Compound	Symmetry	Case	Method	Electronic DOS in a window of about ±0.2 eV centered on the Fermi energy [states/eV per atom]
Ru$_{2}$RhCoAl$_{4}$ (11$\bar{2}$0)	R3m	10.4 Å film	HSE06	0.281
Zr$_{4}$AgZn (110)	P4/mmm	4.6 Å film	r²SCAN	1.303